cubic Y2O3, Si_Y-Ge_Y associate, charge 0, C1 symmetry, local vibrational mode: the highest of 4, mainly a stretch of O-Si | RPBE at r2SCAN's lattice (remark: its lab check passed, but had no case like this) | harmonic vibrational wavenumber 822 cm^-1
hydroxylated (-111)-oriented monoclinic HfO2 surface with 2.3 × 10¹⁴ terminal and 2.3 × 10¹⁴ bridging OH per cm², band of the Si-O stretch of O bonded to Hf and Si (one mode per cell) at the reacting site after the step O-H* + Si2Cl6 → O-Si(SiCl3)Cl2* + HCl (SiCl3 = trichlorosilyl), cell area 1.3 nm² | rev-vdW-DF2 (remark: such values missed their lab check in r2SCAN+rVV10; the product may have lower forms) | ω_harm 850 cm^-1
Ge(100)-p(2×2) (clean, buckled dimers), band of the rock of CH3 bonded to C (mixed with the rock of CH3 bonded to N; C-C stretch of CH3 bonded to C; the highest in wavenumber of 3 such; 5 modes per cell) at the reacting site after the step Hf(NEtMe)4 → Hf(NEtMe)3* + NEtMe*, cell area 1.3 nm² | DFT-PBEsol (remark: another conformer than in r2SCAN+rVV10; the product may have lower forms) | intensity-weighted harmonic frequency ΣI_iω_i/ΣI_i 1028 cm^-1
β-Si3N4(0001) surface terminated with 6.0 NH2 and 6.0 NH per nm², band of the symmetric N-H stretch of hydrogen-bonded NH2 bonded to Hf and Si (one mode per cell) at the reacting site after the step N-HfCl3* + N2H4 → N-HfCl2(NHNH2)* + HCl (earlier: HfCl4 binds at N-H and loses Cl as HCl), cell area 1.5 nm² | r2SCAN+rVV10 (remark: such values missed their lab check in r2SCAN+rVV10; the product may have lower forms) | ω_harm 3344 cm^-1 | harmonic wavenumber after deuteration (H → D) 2425 cm^-1
α-cristobalite SiO2(101) with 4.9 single silanols per nm², gain peak (mostly the O-H stretch of weakly hydrogen-bonded OH bonded to Si; the 2nd highest in wavenumber of 3 such) in the infrared difference spectrum (after less before, reacting groups only, field normal to the surface, 20 cm-1 line width) of the step Zr-O-H* + HfCl4 → Zr-O-HfCl3* + HCl (earlier: ZrCl4 binds at O-H and loses Cl as HCl, then H2O replaces the grafted group's Cl with OH, releasing HCl (three times)), 1.6 nm² cell | r2SCAN+rVV10 (remark: such values missed their lab check in r2SCAN+rVV10; the product may have lower forms) | ω_harm 3694 cm^-1
bare AlN(10-10), gain peak (mostly the antisymmetric N-C stretch of CH3 bonded to N) in the infrared difference spectrum (after less before, reacting groups only, field normal to the surface, 20 cm-1 line width) of the step Hf(NMe2)4 → Hf(NMe2)3* + NMe2*, 0.9 nm² cell | r2SCAN+rVV10 (remark: the product may have lower forms) | ω_harm 1181 cm^-1
bare (110)-oriented Mo, band of the symmetric C-H stretch of CH3 bonded to three Mo (one mode per cell) at the reacting site after the step AlMe3 → AlMe2* + Me*, cell area 1.1 nm² | DFT-PBEsol (remark: such values missed their lab check in r2SCAN+rVV10; the product may have lower forms) | ω_harm 2625 cm^-1
bare (110)-oriented W, band of the antisymmetric Si-C stretch of CH3 bonded to Si and W (one mode per cell) at the reacting site after the step SiMe3(NMe2) → SiMe3* + NMe2*, cell area 1.1 nm² | r2SCAN+rVV10 (remark: such values missed their lab check in r2SCAN+rVV10; the product may have lower forms) | ω_harm 647 cm^-1
cubic diamond (C), O_C-Ge_C associate, charge -1, C1 symmetry, local vibrational mode: the only one, mainly a stretch of C-O | DFT-r2SCAN | harmonic vibrational wavenumber 1464 cm^-1 | harmonic vibrational frequency with ¹⁸O substituted for ¹⁶O at the defect O atom 1434 cm^-1 | wavenumber ν̃ in the harmonic approximation (C-13 rather than C-12 at a site 1.30 Å away from the defect's O) 1436 cm^-1
bare (111)-oriented Al, band of the Al-F stretch of F bonded to Al and Mo (mixed with the Mo-F stretch of F bonded to Mo; the higher in wavenumber of 2 such; one mode per cell) at the reacting site after the step MoF6 → MoF5* + F*, cell area 1.1 nm² | rev-vdW-DF2 (remark: such values missed their lab check in r2SCAN+rVV10; the product may have lower forms) | ω_harm 569 cm^-1
cuprite Cu2O, V_O-N_O associate, charge -1, Cs but nearly C3v symmetry, local vibrational mode: the 2nd highest of 3 | HSE06 at r2SCAN's lattice (remark: its lab check passed, but had no case like this; the structure may be metastable in r2SCAN) | harmonic vibrational wavenumber 697 cm^-1
baddeleyite (ZrO2), Si_Zr-Al_Zr associate, charge -1, C1 symmetry, local vibrational mode: the highest of 3 | DFT-r2SCAN (remark: its lab check passed, but had no case like this) | harmonic vibrational wavenumber 895 cm^-1 | harmonic wavenumber for a supercell of 72 lattice sites with single-k-point sampling 895 cm^-1 | harmonic frequency with the defect's ²⁸Si replaced by ³⁰Si 884 cm^-1
bare (111)-oriented Ir, band of the antisymmetric C-H stretch of CH3 bonded to Ga (4 modes per cell) at the reacting site after the step GaMe3 → GaMe2* + Me*, cell area 1.0 nm² | rev-vdW-DF2 (remark: such values missed their lab check in r2SCAN+rVV10; the product may have lower forms) | intensity-weighted harmonic frequency ΣI_iω_i/ΣI_i 3032 cm^-1
MgO in Fm-3m, Al on Mg's site next to B on Mg's site, charge +2, Cs symmetry, local vibrational mode: the 3rd highest of 4, mostly of atoms other than the defect's B and Al | HSE06 at r2SCAN's lattice (remark: its lab check passed, but had no case like this) | harmonic wavenumber for a supercell of 78 lattice sites with single-k-point sampling 879 cm^-1
2H-MoS2 in P6_3/mmc, No. 194, Se_S-O_S associate, 2H polytype, at the measured lattice, charge 0, C1 symmetry, local vibrational mode: the 2nd highest of 4 | DFT-r2SCAN (remark: may lie within the host's longitudinal optical band) | harmonic vibrational wavenumber 495 cm^-1
hydroxylated α-Al2O3(0001), with 15.3 bridging OH per nm², gain peak (mostly the bend of OH bonded to two Al and Ti; the lower in wavenumber of 2 such) in the infrared difference spectrum (after less before, reacting groups only, field normal to the surface, 20 cm-1 line width) of the step O-SiMe3* + TiCl4 → O-TiCl3* + SiMe3Cl (earlier: SiMe3(NMe2) binds at O-H and loses NMe2 as HNMe2), 1.4 nm² cell | r2SCAN+rVV10 (remark: such values missed their lab check in r2SCAN+rVV10; the product may have lower forms) | ω_harm 1097 cm^-1
HfZrO4 (hafnium zirconium oxide) in Pc, No. 7, Ga_Hf-C_O associate, polar orthorhombic phase, Hf and Zr in alternate (001) planes, charge +3, at a 3-fold site of O, C1 symmetry, local vibrational mode: the 3rd highest of 4 | HSE06 at r2SCAN's lattice (remark: its lab check passed, but had no case like this; the structure may be metastable in r2SCAN) | harmonic vibrational wavenumber 948 cm^-1
otherwise hydrogen-saturated 2×1 silicon (001) surface, band of the symmetric Si-H stretch of SiH3 bonded to Ge (one mode per cell) at the reacting site after the step SiH3CH3(g) → SiH3* + CH3* (at the two atoms of one dimer (bare Si and bare Ge)), cell area 2.4 nm² | r2SCAN+rVV10 (remark: the product may have lower forms) | ω_harm 2198 cm^-1 | anharmonic frequency (Morse estimate) 2121 cm^-1 | harmonic wavenumber after deuteration (H → D) 1564 cm^-1
wurtzite GaN in P6_3mc, No. 186, Si_Ga-Cd_Ga associate, charge 0, C1 symmetry, local vibrational mode: the 3rd highest of 10 found about its light atoms, mainly a stretch of N-Si | PBEsol at r2SCAN's lattice (remark: the defect has a further local mode, which wasn't calculated; may lie within the host's longitudinal optical band) | harmonic vibrational wavenumber 748 cm^-1
bare (0001)-oriented Ru, loss peak (mostly the C-H stretch of CH3 bonded to N; the highest in wavenumber of 3 such) in the infrared difference spectrum (after less before, reacting groups only, field normal to the surface, 20 cm-1 line width) of the step NMe2* → MeN=CH2* + H* (earlier: NMe2 is adsorbed alone), cell area 1.0 nm² | r2SCAN+rVV10 (remark: such values missed their lab check in r2SCAN+rVV10; the product may have lower forms) | ω_harm 2983 cm^-1
4H-SiC in P63mc, Cl on C's site next to P on C's site, 4H polytype, charge 0, Cs symmetry, local vibrational mode: the 3rd highest of 3, in a phonon gap | RPBE at r2SCAN's lattice (remark: its lab check passed, but had no case like this) | harmonic vibrational wavenumber 641 cm^-1
zinc blende InP in F-43m, No. 216, point defect O_P, charge 0, Td symmetry, local vibrational mode: the only one, 3-fold degenerate, in a phonon gap | RPBE at r2SCAN's lattice (remark: its lab check passed, but had no case like this; may depend on the cell's size and k-points) | harmonic vibrational wavenumber 255 cm^-1
amorphous InGaZnO4 with 6.9 OH/nm², band of the rock of SiH3 bonded to O (2 modes per cell) at the reacting site before the step O-H* + O-SiH3* → (O)2SiH2* + H2 (earlier: SiH3(NiPr2) binds at O-H and loses NiPr2 as HNiPr2), cell area 1.2 nm² | rev-vdW-DF2 (remark: such values missed their lab check in r2SCAN+rVV10; one small patch, and a learned potential made the glass) | intensity-weighted harmonic frequency ΣI_iω_i/ΣI_i 703 cm^-1
HfSiO4 in I41/amd, B on Si's site next to Si on Hf's site, charge -1, Cs symmetry, local vibrational mode: the highest of 3, mostly of atoms other than the defect's B, in a phonon gap | RPBE at r2SCAN's lattice (remark: its lab check passed, but had no case like this) | harmonic wavenumber for a supercell of 96 lattice sites with single-k-point sampling 822 cm^-1